Relaxed structures from a DFT study of these cases:
- a 2-atom Pd cluster on bare rutile TiO2(110)
- a single Pd adatom on bare rutile TiO2(110)
- a 3-atom Pd cluster on bare rutile TiO2(110)
- a 4-atom Pd cluster on bare rutile TiO2(110)
- a 5-atom Pd cluster on bare rutile TiO2(110)
- a 6-atom Pd cluster on bare rutile TiO2(110)

They can include metastable forms and reference structures, such as a clean host or a free molecule. Learned potentials proposed many of the starting structures, and made any amorphous part.

A slab (H12O78Pd4Ti36), relaxed in rev-vdW-DF2 with the first 54 atoms held:
130
Lattice="10.9719 0 0 3.3121 10.4601 0 0 0 28.6" pbc="T T F"
H 0.693 0.504 2
H 3.074 2.247 2
H 5.455 3.991 2
H 7.836 5.734 2
H 10.216 7.477 2
H 12.597 9.221 2
H 6.2 1.511 2.433
O 2.484 1.582 2.391
O 4.865 3.325 2.391
H 8.581 3.255 2.433
H 10.962 4.998 2.433
O 7.245 5.068 2.391
H 2.371 6.741 2.433
O 9.626 6.812 2.391
H 4.751 8.485 2.433
O 12.007 8.555 2.391
H 7.132 10.228 2.433
O 3.415 10.298 2.391
O 6.676 0.872 3.001
O 9.057 2.615 3.001
O 11.438 4.358 3.001
O 2.846 6.102 3.001
O 5.227 7.845 3.001
O 7.608 9.588 3.001
Ti 0 0 4.27
Ti 5.486 0 4.27
O 9.032 0.152 4.27
O 4.321 1.591 4.27
Ti 2.381 1.743 4.27
Ti 7.867 1.743 4.27
O 11.413 1.895 4.27
O 6.701 3.335 4.27
Ti 4.761 3.487 4.27
Ti 10.247 3.487 4.27
O 2.821 3.639 4.27
O 9.082 5.078 4.27
Ti 1.656 5.23 4.27
Ti 7.142 5.23 4.27
O 5.202 5.382 4.27
O 11.463 6.822 4.27
Ti 4.037 6.973 4.27
Ti 9.523 6.973 4.27
O 7.583 7.125 4.27
O 2.871 8.565 4.27
Ti 6.417 8.717 4.27
Ti 11.903 8.717 4.27
O 9.964 8.869 4.27
O 5.252 10.308 4.27
O 6.676 0.872 5.538
O 9.057 2.615 5.538
O 11.438 4.358 5.538
O 2.846 6.102 5.538
O 5.227 7.845 5.538
O 7.608 9.588 5.538
O 0.052 0.016 6.328
O 2.368 1.712 6.329
O 4.776 3.471 6.304
O 7.163 5.22 6.315
O 9.543 6.962 6.315
O 11.931 8.711 6.304
Ti 3.507 2.563 7.49
Ti 5.927 4.337 7.452
Ti 8.343 6.107 7.48
O 7.195 7.667 7.547
Ti 10.76 7.875 7.452
Ti 13.183 9.647 7.49
O 8.629 0.709 7.56
O 4.754 1.017 7.572
O 11.012 2.454 7.611
O 7.115 2.768 7.566
O 2.424 4.199 7.56
O 9.5 4.519 7.559
O 4.806 5.922 7.553
O 11.889 6.265 7.566
O 3.299 7.987 7.571
O 9.579 9.417 7.553
O 5.683 9.732 7.619
Ti 1.202 0.876 7.707
Ti 6.688 0.872 7.661
Ti 9.061 2.618 7.676
Ti 11.444 4.364 7.675
Ti 2.855 6.1 7.662
Ti 5.236 7.839 7.676
Ti 7.623 9.587 7.675
O 2.451 1.777 8.87
O 4.795 3.495 8.859
O 7.16 5.227 8.881
O 9.535 6.965 8.881
O 11.9 8.698 8.859
O 14.246 10.415 8.87
O 6.694 0.859 9.576
O 9.017 2.653 9.56
O 11.423 4.417 9.559
O 2.864 6.09 9.576
O 5.274 7.766 9.559
O 7.679 9.527 9.559
Ti 4.774 3.475 10.643
Ti 11.926 8.71 10.643
O 11.434 1.881 10.658
Ti 7.158 5.221 10.669
Ti 9.541 6.965 10.669
O 5.265 10.304 10.661
Ti 0.033 0.006 10.909
Ti 2.383 1.72 10.909
Ti 10.257 3.494 10.941
Ti 6.449 8.696 10.94
O 9.021 0.084 10.974
O 4.367 1.64 10.969
Ti 7.848 1.74 11.015
O 6.713 3.374 11.038
O 2.904 3.639 10.975
O 9.077 5.099 11.041
Ti 1.686 5.26 11.014
O 5.264 5.352 11.041
O 11.436 6.832 11.038
Ti 4.048 6.928 11.015
O 7.623 7.086 11.044
O 2.826 8.546 10.97
O 9.987 8.81 11.041
Ti 8.859 10.449 11.014
O 6.694 0.864 12.135
O 9.153 2.526 12.137
O 11.508 4.251 12.137
O 2.864 6.094 12.135
O 5.193 7.935 12.136
O 7.548 9.659 12.136
Pd 2.96 0.591 13.222
Pd 10.436 1.136 13.22
Pd 1.48 2.611 13.218
Pd 4.255 9.575 13.22

A slab (H12O78Pd4Ti36, net moment 2 μB), relaxed in PBEsol with the first 54 atoms held:
130
Lattice="10.9719 0 0 3.3121 10.4601 0 0 0 28.6" pbc="T T F"
H 0.693 0.504 2
H 3.074 2.247 2
H 5.455 3.991 2
H 7.836 5.734 2
H 10.216 7.477 2
H 12.597 9.221 2
H 6.2 1.511 2.433
O 2.484 1.582 2.391
O 4.865 3.325 2.391
H 8.581 3.255 2.433
H 10.962 4.998 2.433
O 7.245 5.068 2.391
H 2.371 6.741 2.433
O 9.626 6.812 2.391
H 4.751 8.485 2.433
O 12.007 8.555 2.391
H 7.132 10.228 2.433
O 3.415 10.298 2.391
O 6.676 0.872 3.001
O 9.057 2.615 3.001
O 11.438 4.358 3.001
O 2.846 6.102 3.001
O 5.227 7.845 3.001
O 7.608 9.588 3.001
Ti 0 0 4.27
Ti 5.486 0 4.27
O 9.032 0.152 4.27
O 4.321 1.591 4.27
Ti 2.381 1.743 4.27
Ti 7.867 1.743 4.27
O 11.413 1.895 4.27
O 6.701 3.335 4.27
Ti 4.761 3.487 4.27
Ti 10.247 3.487 4.27
O 2.821 3.639 4.27
O 9.082 5.078 4.27
Ti 1.656 5.23 4.27
Ti 7.142 5.23 4.27
O 5.202 5.382 4.27
O 11.463 6.822 4.27
Ti 4.037 6.973 4.27
Ti 9.523 6.973 4.27
O 7.583 7.125 4.27
O 2.871 8.565 4.27
Ti 6.417 8.717 4.27
Ti 11.903 8.717 4.27
O 9.964 8.869 4.27
O 5.252 10.308 4.27
O 6.676 0.872 5.538
O 9.057 2.615 5.538
O 11.438 4.358 5.538
O 2.846 6.102 5.538
O 5.227 7.845 5.538
O 7.608 9.588 5.538
O 2.406 1.725 6.302
O 4.787 3.469 6.302
O 7.179 5.22 6.298
O 9.575 6.975 6.319
O 11.903 8.681 6.321
O 3.327 10.434 6.298
Ti 1.21 0.803 7.435
Ti 6.03 4.333 7.434
O 8.637 0.703 7.533
O 4.742 1.028 7.548
O 11.021 2.431 7.521
Ti 3.616 2.572 7.46
O 2.438 4.173 7.518
O 4.821 5.925 7.521
Ti 8.437 6.107 7.479
O 7.189 7.676 7.532
Ti 13.077 9.503 7.48
Ti 9.097 2.579 7.648
O 7.133 2.777 7.551
O 9.511 4.498 7.567
O 11.895 6.243 7.594
Ti 5.262 7.804 7.648
Ti 10.767 7.791 7.632
O 3.307 7.989 7.568
O 9.567 9.422 7.58
O 5.665 9.736 7.551
Ti 6.714 0.836 7.656
Ti 11.478 4.308 7.656
Ti 2.894 6.056 7.655
Ti 7.643 9.551 7.656
O 0.02 0.023 8.832
O 2.397 1.737 8.844
O 4.776 3.479 8.844
O 7.129 5.229 8.831
O 9.499 6.94 8.848
O 11.957 8.739 8.849
O 6.691 0.91 9.517
O 9.102 2.563 9.533
O 11.511 4.262 9.512
O 2.927 6.011 9.512
O 5.274 7.794 9.532
O 7.578 9.594 9.517
Ti 0.015 -0.001 10.611
Ti 2.405 1.712 10.626
Ti 4.797 3.465 10.627
Ti 7.152 5.225 10.611
O 11.492 6.794 10.594
O 9.984 8.853 10.717
Ti 9.586 6.883 10.806
Ti 11.984 8.638 10.808
Ti 5.489 0.012 10.921
O 9.032 5.032 10.879
Ti 1.709 5.173 10.899
O 2.944 8.608 10.88
O 9.108 0.094 10.978
O 4.311 1.618 10.977
Ti 7.881 1.701 10.993
O 11.485 1.856 11.007
O 6.683 3.344 10.972
Ti 10.241 3.4 10.956
O 2.868 3.588 11.012
O 5.232 5.311 11.007
Ti 4.136 6.963 10.956
O 7.628 7.045 10.977
Ti 6.468 8.7 10.993
O 5.262 10.338 10.972
O 6.72 0.773 12.06
O 9.071 2.593 12.068
O 11.379 4.441 12.052
O 2.798 6.192 12.051
O 5.257 7.834 12.068
O 7.702 9.526 12.061
Pd 10.175 8.593 12.784
Pd 10.521 5.989 13.216
Pd 12.556 7.484 13.21
Pd 10.765 7.794 15.054

A slab (H12O78Pd4Ti36, net moment 2 μB), relaxed in rev-vdW-DF2 with the first 54 atoms held:
130
Lattice="10.9719 0 0 3.3121 10.4601 0 0 0 28.6" pbc="T T F"
H 0.693 0.504 2
H 3.074 2.247 2
H 5.455 3.991 2
H 7.836 5.734 2
H 10.216 7.477 2
H 12.597 9.221 2
H 6.2 1.511 2.433
O 2.484 1.582 2.391
O 4.865 3.325 2.391
H 8.581 3.255 2.433
H 10.962 4.998 2.433
O 7.245 5.068 2.391
H 2.371 6.741 2.433
O 9.626 6.812 2.391
H 4.751 8.485 2.433
O 12.007 8.555 2.391
H 7.132 10.228 2.433
O 3.415 10.298 2.391
O 6.676 0.872 3.001
O 9.057 2.615 3.001
O 11.438 4.358 3.001
O 2.846 6.102 3.001
O 5.227 7.845 3.001
O 7.608 9.588 3.001
Ti 0 0 4.27
Ti 5.486 0 4.27
O 9.032 0.152 4.27
O 4.321 1.591 4.27
Ti 2.381 1.743 4.27
Ti 7.867 1.743 4.27
O 11.413 1.895 4.27
O 6.701 3.335 4.27
Ti 4.761 3.487 4.27
Ti 10.247 3.487 4.27
O 2.821 3.639 4.27
O 9.082 5.078 4.27
Ti 1.656 5.23 4.27
Ti 7.142 5.23 4.27
O 5.202 5.382 4.27
O 11.463 6.822 4.27
Ti 4.037 6.973 4.27
Ti 9.523 6.973 4.27
O 7.583 7.125 4.27
O 2.871 8.565 4.27
Ti 6.417 8.717 4.27
Ti 11.903 8.717 4.27
O 9.964 8.869 4.27
O 5.252 10.308 4.27
O 6.676 0.872 5.538
O 9.057 2.615 5.538
O 11.438 4.358 5.538
O 2.846 6.102 5.538
O 5.227 7.845 5.538
O 7.608 9.588 5.538
O 2.407 1.724 6.317
O 4.787 3.468 6.317
O 7.18 5.221 6.314
O 9.57 6.977 6.336
O 11.902 8.684 6.337
O 3.325 10.433 6.315
Ti 1.183 0.842 7.456
O 11.021 2.431 7.543
Ti 3.588 2.611 7.481
O 2.438 4.173 7.539
Ti 6.001 4.369 7.456
O 4.82 5.925 7.542
Ti 8.406 6.143 7.503
Ti 13.051 9.543 7.502
O 8.636 0.701 7.557
O 4.741 1.029 7.574
O 7.131 2.777 7.578
O 9.508 4.501 7.594
O 11.892 6.246 7.617
O 7.189 7.676 7.556
Ti 10.736 7.832 7.648
O 3.304 7.992 7.594
O 9.568 9.42 7.601
O 5.665 9.738 7.578
Ti 6.692 0.865 7.686
Ti 9.075 2.606 7.685
Ti 11.455 4.339 7.685
Ti 2.872 6.087 7.685
Ti 5.242 7.834 7.685
Ti 7.62 9.582 7.686
O 0.019 0.022 8.869
O 2.394 1.739 8.881
O 4.775 3.482 8.881
O 7.128 5.229 8.869
O 9.501 6.946 8.89
O 11.95 8.739 8.89
O 6.687 0.909 9.558
O 9.099 2.566 9.573
O 11.506 4.266 9.55
O 2.925 6.016 9.55
O 5.272 7.798 9.573
O 7.58 9.597 9.558
Ti 2.401 1.716 10.671
Ti 4.794 3.468 10.671
Ti 7.155 5.219 10.655
O 11.493 6.794 10.671
Ti 3.332 10.453 10.655
Ti 9.579 6.894 10.849
Ti 11.973 8.649 10.847
O 9.983 8.854 10.773
O 9.039 5.034 10.922
O 2.939 8.601 10.923
Ti 5.484 0.017 10.97
O 9.105 0.097 11.031
O 4.311 1.617 11.025
O 6.686 3.343 11.02
Ti 10.245 3.407 11.013
Ti 1.705 5.177 10.954
Ti 4.126 6.961 11.014
O 7.625 7.048 11.031
O 5.261 10.334 11.02
Ti 7.883 1.702 11.055
O 11.481 1.856 11.056
O 2.868 3.588 11.063
O 5.231 5.314 11.056
Ti 6.465 8.698 11.055
O 6.715 0.779 12.127
O 9.071 2.598 12.138
O 11.384 4.441 12.116
O 2.795 6.187 12.116
O 5.251 7.835 12.138
O 7.697 9.532 12.127
Pd 10.16 8.611 12.881
Pd 10.5 5.983 13.342
Pd 12.56 7.493 13.344
Pd 10.735 7.822 15.187

A slab (H12O78Pd5Ti36, net moment 2 μB), relaxed in r2SCAN+rVV10 with the first 54 atoms held:
131
Lattice="10.9719 0 0 3.3121 10.4601 0 0 0 28.6" pbc="T T F"
H 0.693 0.504 2
H 3.074 2.247 2
H 5.455 3.991 2
H 7.836 5.734 2
H 10.216 7.477 2
H 12.597 9.221 2
H 6.2 1.511 2.433
O 2.484 1.582 2.391
O 4.865 3.325 2.391
H 8.581 3.255 2.433
H 10.962 4.998 2.433
O 7.245 5.068 2.391
H 2.371 6.741 2.433
O 9.626 6.812 2.391
H 4.751 8.485 2.433
O 12.007 8.555 2.391
H 7.132 10.228 2.433
O 3.415 10.298 2.391
O 6.676 0.872 3.001
O 9.057 2.615 3.001
O 11.438 4.358 3.001
O 2.846 6.102 3.001
O 5.227 7.845 3.001
O 7.608 9.588 3.001
Ti 0 0 4.27
Ti 5.486 0 4.27
O 9.032 0.152 4.27
O 4.321 1.591 4.27
Ti 2.381 1.743 4.27
Ti 7.867 1.743 4.27
O 11.413 1.895 4.27
O 6.701 3.335 4.27
Ti 4.761 3.487 4.27
Ti 10.247 3.487 4.27
O 2.821 3.639 4.27
O 9.082 5.078 4.27
Ti 1.656 5.23 4.27
Ti 7.142 5.23 4.27
O 5.202 5.382 4.27
O 11.463 6.822 4.27
Ti 4.037 6.973 4.27
Ti 9.523 6.973 4.27
O 7.583 7.125 4.27
O 2.871 8.565 4.27
Ti 6.417 8.717 4.27
Ti 11.903 8.717 4.27
O 9.964 8.869 4.27
O 5.252 10.308 4.27
O 6.676 0.872 5.538
O 9.057 2.615 5.538
O 11.438 4.358 5.538
O 2.846 6.102 5.538
O 5.227 7.845 5.538
O 7.608 9.588 5.538
O 2.406 1.736 6.282
O 4.811 3.495 6.306
O 7.136 5.198 6.317
O 9.54 6.954 6.289
O 11.927 8.708 6.296
O 3.33 10.45 6.297
Ti 1.274 0.856 7.435
Ti 10.721 7.773 7.419
O 8.649 0.692 7.531
O 11.025 2.45 7.541
Ti 3.659 2.661 7.461
O 2.418 4.194 7.538
Ti 8.27 6.04 7.502
O 11.88 6.257 7.54
O 7.188 7.681 7.529
O 3.287 8.001 7.546
O 9.569 9.408 7.522
Ti 13.107 9.593 7.452
O 5.677 9.754 7.539
Ti 6.693 0.846 7.645
O 4.75 1.012 7.555
O 7.129 2.758 7.6
O 9.516 4.499 7.558
O 4.796 5.942 7.577
Ti 2.878 6.092 7.626
Ti 7.653 9.566 7.606
Ti 9.101 2.604 7.668
Ti 6.01 4.328 7.669
Ti 11.454 4.332 7.654
Ti 5.238 7.829 7.653
O 2.365 1.739 8.812
O 4.719 3.457 8.826
O 7.21 5.249 8.845
O 9.572 6.968 8.824
O 11.924 8.709 8.85
O 3.322 10.453 8.843
O 6.74 0.774 9.515
O 9.138 2.558 9.543
O 2.804 6.126 9.528
O 5.224 7.9 9.511
O 7.639 9.552 9.517
O 11.436 4.376 9.558
Ti 2.406 1.678 10.604
O 6.705 3.316 10.631
O 5.25 5.378 10.638
Ti 9.551 6.957 10.603
Ti 11.936 8.711 10.626
Ti 3.315 10.458 10.623
O 4.281 1.525 10.8
Ti 4.828 3.524 10.793
Ti 7.904 1.747 10.935
O 2.815 3.579 10.874
Ti 1.679 5.288 10.935
Ti 4.086 6.993 10.914
O 7.693 7.138 10.889
Ti 6.493 8.763 10.935
Ti 8.856 10.41 10.923
O 9.069 0.105 11.003
O 11.424 1.823 10.986
Ti 10.3 3.489 11.007
O 9.142 5.135 10.983
Ti 7.177 5.206 10.96
O 11.488 6.856 11.015
O 2.873 8.582 10.981
O 10.037 8.824 10.989
O 5.224 10.304 10.959
O 6.626 0.969 12.068
O 8.965 2.723 12.097
O 11.541 4.271 12.119
O 2.983 6.013 12.07
O 5.323 7.769 12.069
O 7.638 9.6 12.06
Pd 4.881 2.192 12.946
Pd 2.458 3.215 12.97
Pd 6.565 6.331 13.091
Pd 7.094 3.81 13.182
Pd 4.586 4.768 13.226

A slab (H12O78Pd5Ti36), relaxed in r2SCAN+rVV10 with the first 54 atoms held:
131
Lattice="10.9719 0 0 3.3121 10.4601 0 0 0 28.6" pbc="T T F"
H 0.693 0.504 2
H 3.074 2.247 2
H 5.455 3.991 2
H 7.836 5.734 2
H 10.216 7.477 2
H 12.597 9.221 2
H 6.2 1.511 2.433
O 2.484 1.582 2.391
O 4.865 3.325 2.391
H 8.581 3.255 2.433
H 10.962 4.998 2.433
O 7.245 5.068 2.391
H 2.371 6.741 2.433
O 9.626 6.812 2.391
H 4.751 8.485 2.433
O 12.007 8.555 2.391
H 7.132 10.228 2.433
O 3.415 10.298 2.391
O 6.676 0.872 3.001
O 9.057 2.615 3.001
O 11.438 4.358 3.001
O 2.846 6.102 3.001
O 5.227 7.845 3.001
O 7.608 9.588 3.001
Ti 0 0 4.27
Ti 5.486 0 4.27
O 9.032 0.152 4.27
O 4.321 1.591 4.27
Ti 2.381 1.743 4.27
Ti 7.867 1.743 4.27
O 11.413 1.895 4.27
O 6.701 3.335 4.27
Ti 4.761 3.487 4.27
Ti 10.247 3.487 4.27
O 2.821 3.639 4.27
O 9.082 5.078 4.27
Ti 1.656 5.23 4.27
Ti 7.142 5.23 4.27
O 5.202 5.382 4.27
O 11.463 6.822 4.27
Ti 4.037 6.973 4.27
Ti 9.523 6.973 4.27
O 7.583 7.125 4.27
O 2.871 8.565 4.27
Ti 6.417 8.717 4.27
Ti 11.903 8.717 4.27
O 9.964 8.869 4.27
O 5.252 10.308 4.27
O 6.676 0.872 5.538
O 9.057 2.615 5.538
O 11.438 4.358 5.538
O 2.846 6.102 5.538
O 5.227 7.845 5.538
O 7.608 9.588 5.538
O 2.413 1.735 6.281
O 4.816 3.492 6.313
O 7.138 5.194 6.314
O 9.54 6.955 6.289
O 11.925 8.704 6.296
O 3.332 10.447 6.295
Ti 1.272 0.868 7.427
Ti 10.716 7.785 7.425
Ti 13.147 9.542 7.449
O 8.648 0.692 7.527
O 11.03 2.446 7.53
Ti 3.671 2.65 7.48
O 2.417 4.191 7.536
Ti 8.283 6.026 7.481
O 11.879 6.253 7.544
O 7.187 7.68 7.533
O 3.288 8.003 7.545
O 9.567 9.403 7.527
O 5.679 9.75 7.543
O 4.752 1.009 7.562
O 7.134 2.753 7.604
Ti 11.444 4.344 7.624
O 9.518 4.5 7.554
O 4.803 5.941 7.579
Ti 2.881 6.06 7.647
Ti 5.266 7.811 7.643
Ti 7.637 9.581 7.617
Ti 6.717 0.826 7.654
Ti 9.104 2.571 7.652
Ti 6.004 4.303 7.672
O 2.369 1.734 8.804
O 4.725 3.457 8.831
O 7.215 5.258 8.84
O 9.56 6.974 8.827
O 11.918 8.713 8.844
O 3.321 10.457 8.838
O 6.746 0.769 9.522
O 9.139 2.552 9.528
O 11.451 4.354 9.545
O 2.816 6.112 9.521
O 5.226 7.886 9.514
O 7.633 9.549 9.529
Ti 2.435 1.655 10.6
O 6.718 3.322 10.618
O 5.235 5.359 10.643
Ti 9.547 6.953 10.603
Ti 11.921 8.716 10.62
Ti 3.313 10.458 10.615
O 4.31 1.553 10.798
Ti 7.906 1.754 10.914
Ti 4.786 3.499 10.861
O 2.809 3.561 10.9
Ti 7.155 5.195 10.879
Ti 4.077 7.005 10.898
O 7.684 7.124 10.931
Ti 6.499 8.744 10.942
O 9.074 0.105 10.997
O 11.448 1.82 10.989
Ti 10.342 3.477 10.96
O 9.146 5.123 10.955
Ti 12.626 5.261 10.95
O 11.482 6.856 10.989
O 2.868 8.585 10.968
O 10.03 8.827 10.995
O 5.227 10.297 10.964
Ti 8.841 10.432 10.954
O 6.628 0.983 12.078
O 9.022 2.669 12.081
O 11.513 4.304 12.088
O 2.939 6.051 12.074
O 5.309 7.75 12.07
O 7.628 9.601 12.065
Pd 2.737 2.811 13.049
Pd 5.579 2.642 13.145
Pd 7.677 4.048 13.132
Pd 6.345 6.175 13.132
Pd 4.301 4.785 13.168

A slab (H12O78Pd5Ti36, net moment 2 μB), relaxed in r2SCAN+rVV10 with the first 54 atoms held:
131
Lattice="10.9719 0 0 3.3121 10.4601 0 0 0 28.6" pbc="T T F"
H 0.693 0.504 2
H 3.074 2.247 2
H 5.455 3.991 2
H 7.836 5.734 2
H 10.216 7.477 2
H 12.597 9.221 2
H 6.2 1.511 2.433
O 2.484 1.582 2.391
O 4.865 3.325 2.391
H 8.581 3.255 2.433
H 10.962 4.998 2.433
O 7.245 5.068 2.391
H 2.371 6.741 2.433
O 9.626 6.812 2.391
H 4.751 8.485 2.433
O 12.007 8.555 2.391
H 7.132 10.228 2.433
O 3.415 10.298 2.391
O 6.676 0.872 3.001
O 9.057 2.615 3.001
O 11.438 4.358 3.001
O 2.846 6.102 3.001
O 5.227 7.845 3.001
O 7.608 9.588 3.001
Ti 0 0 4.27
Ti 5.486 0 4.27
O 9.032 0.152 4.27
O 4.321 1.591 4.27
Ti 2.381 1.743 4.27
Ti 7.867 1.743 4.27
O 11.413 1.895 4.27
O 6.701 3.335 4.27
Ti 4.761 3.487 4.27
Ti 10.247 3.487 4.27
O 2.821 3.639 4.27
O 9.082 5.078 4.27
Ti 1.656 5.23 4.27
Ti 7.142 5.23 4.27
O 5.202 5.382 4.27
O 11.463 6.822 4.27
Ti 4.037 6.973 4.27
Ti 9.523 6.973 4.27
O 7.583 7.125 4.27
O 2.871 8.565 4.27
Ti 6.417 8.717 4.27
Ti 11.903 8.717 4.27
O 9.964 8.869 4.27
O 5.252 10.308 4.27
O 6.676 0.872 5.538
O 9.057 2.615 5.538
O 11.438 4.358 5.538
O 2.846 6.102 5.538
O 5.227 7.845 5.538
O 7.608 9.588 5.538
O 2.408 1.737 6.282
O 4.812 3.495 6.306
O 7.135 5.196 6.316
O 9.537 6.953 6.29
O 11.926 8.706 6.297
O 3.33 10.448 6.297
Ti 1.267 0.862 7.434
Ti 10.719 7.782 7.421
O 8.65 0.693 7.527
O 11.027 2.449 7.538
Ti 3.658 2.655 7.457
O 2.418 4.194 7.537
Ti 8.275 6.04 7.493
O 11.881 6.257 7.54
O 7.186 7.678 7.529
O 3.288 8 7.539
O 9.569 9.406 7.521
Ti 13.111 9.587 7.453
O 5.678 9.753 7.537
Ti 6.696 0.847 7.642
O 4.751 1.014 7.554
O 7.131 2.756 7.604
O 9.515 4.498 7.557
O 4.799 5.942 7.579
Ti 2.874 6.09 7.623
Ti 5.24 7.832 7.643
Ti 7.648 9.567 7.612
Ti 9.098 2.601 7.662
Ti 6.003 4.334 7.663
Ti 11.454 4.336 7.657
O 2.361 1.735 8.807
O 4.715 3.459 8.822
O 7.21 5.253 8.841
O 9.572 6.972 8.823
O 11.924 8.712 8.847
O 3.321 10.453 8.839
O 6.745 0.772 9.512
O 9.142 2.556 9.54
O 2.809 6.124 9.524
O 5.222 7.897 9.509
O 7.64 9.546 9.512
O 11.441 4.371 9.555
Ti 0.007 0 10.62
Ti 2.412 1.678 10.599
O 6.708 3.308 10.615
O 5.251 5.377 10.635
Ti 9.551 6.957 10.599
Ti 11.936 8.714 10.625
O 4.285 1.524 10.786
Ti 4.829 3.518 10.788
Ti 7.898 1.743 10.922
O 2.818 3.576 10.87
Ti 7.179 5.205 10.936
Ti 1.674 5.288 10.937
Ti 4.084 6.993 10.897
O 7.697 7.139 10.89
Ti 6.487 8.755 10.935
Ti 8.853 10.41 10.924
O 9.073 0.106 11.003
O 11.425 1.822 10.984
Ti 10.295 3.482 11.003
O 9.145 5.134 10.967
O 11.493 6.859 11.009
O 2.874 8.585 10.98
O 10.04 8.823 10.989
O 5.225 10.306 10.956
O 6.625 0.968 12.061
O 8.963 2.726 12.09
O 11.538 4.277 12.114
O 2.984 6.014 12.065
O 5.325 7.766 12.06
O 7.636 9.602 12.054
Pd 4.852 2.185 12.955
Pd 2.44 3.217 12.968
Pd 7.082 3.789 13.133
Pd 6.56 6.313 13.08
Pd 4.563 4.766 13.204

A slab (H12O78Pd5Ti36), relaxed in r2SCAN+rVV10 with the first 54 atoms held:
131
Lattice="10.9719 0 0 3.3121 10.4601 0 0 0 28.6" pbc="T T F"
H 0.693 0.504 2
H 3.074 2.247 2
H 5.455 3.991 2
H 7.836 5.734 2
H 10.216 7.477 2
H 12.597 9.221 2
H 6.2 1.511 2.433
O 2.484 1.582 2.391
O 4.865 3.325 2.391
H 8.581 3.255 2.433
H 10.962 4.998 2.433
O 7.245 5.068 2.391
H 2.371 6.741 2.433
O 9.626 6.812 2.391
H 4.751 8.485 2.433
O 12.007 8.555 2.391
H 7.132 10.228 2.433
O 3.415 10.298 2.391
O 6.676 0.872 3.001
O 9.057 2.615 3.001
O 11.438 4.358 3.001
O 2.846 6.102 3.001
O 5.227 7.845 3.001
O 7.608 9.588 3.001
Ti 0 0 4.27
Ti 5.486 0 4.27
O 9.032 0.152 4.27
O 4.321 1.591 4.27
Ti 2.381 1.743 4.27
Ti 7.867 1.743 4.27
O 11.413 1.895 4.27
O 6.701 3.335 4.27
Ti 4.761 3.487 4.27
Ti 10.247 3.487 4.27
O 2.821 3.639 4.27
O 9.082 5.078 4.27
Ti 1.656 5.23 4.27
Ti 7.142 5.23 4.27
O 5.202 5.382 4.27
O 11.463 6.822 4.27
Ti 4.037 6.973 4.27
Ti 9.523 6.973 4.27
O 7.583 7.125 4.27
O 2.871 8.565 4.27
Ti 6.417 8.717 4.27
Ti 11.903 8.717 4.27
O 9.964 8.869 4.27
O 5.252 10.308 4.27
O 6.676 0.872 5.538
O 9.057 2.615 5.538
O 11.438 4.358 5.538
O 2.846 6.102 5.538
O 5.227 7.845 5.538
O 7.608 9.588 5.538
O 0.047 0.014 6.312
O 2.37 1.715 6.313
O 4.773 3.473 6.29
O 7.16 5.221 6.297
O 9.54 6.963 6.295
O 11.932 8.714 6.282
Ti 5.936 4.326 7.429
Ti 10.774 7.864 7.428
O 8.63 0.712 7.548
O 4.749 1.016 7.546
Ti 3.516 2.552 7.476
O 7.111 2.77 7.539
O 2.421 4.199 7.54
O 9.5 4.523 7.534
O 4.807 5.924 7.533
Ti 8.354 6.096 7.451
O 11.89 6.264 7.541
O 7.192 7.665 7.529
O 3.299 7.986 7.549
O 9.579 9.417 7.529
Ti 13.182 9.635 7.475
Ti 6.69 0.864 7.629
O 11.009 2.456 7.591
Ti 9.065 2.614 7.648
Ti 11.453 4.355 7.647
Ti 2.863 6.091 7.638
Ti 5.239 7.834 7.641
Ti 7.629 9.575 7.634
O 5.684 9.733 7.591
Ti 1.208 0.864 7.673
O 2.445 1.778 8.841
O 4.789 3.501 8.825
O 7.16 5.223 8.844
O 9.536 6.961 8.839
O 11.904 8.688 8.804
O 14.262 10.41 8.831
O 6.675 0.869 9.527
O 9.01 2.68 9.521
O 11.429 4.417 9.525
O 2.873 6.078 9.542
O 5.264 7.777 9.523
O 7.674 9.53 9.516
O 11.426 1.879 10.624
Ti 4.768 3.486 10.603
Ti 7.168 5.21 10.623
Ti 9.54 6.947 10.618
Ti 11.864 8.758 10.598
O 5.261 10.313 10.641
O 9.013 0.117 10.804
Ti 2.377 1.732 10.872
O 4.373 1.655 10.917
Ti 10.277 3.478 10.899
O 2.814 8.542 10.891
Ti 6.475 8.699 10.879
Ti 3.352 10.448 10.857
Ti 5.545 0.023 10.951
Ti 7.868 1.75 10.959
O 6.706 3.378 10.989
O 2.908 3.652 10.957
O 9.072 5.099 10.992
Ti 1.681 5.281 10.965
O 5.264 5.357 10.995
O 11.424 6.842 10.979
Ti 4.079 6.925 10.96
O 7.624 7.083 10.979
O 9.97 8.812 10.976
O 6.71 0.855 12.066
O 9.168 2.5 12.076
O 11.5 4.273 12.077
O 2.835 6.156 12.087
O 5.224 7.917 12.074
O 7.56 9.663 12.067
Pd 3.071 0.674 13.132
Pd 1.439 2.582 13.128
Pd 13.055 8.735 13.06
Pd 10.443 1.001 13.151
Pd 4.448 9.597 13.173
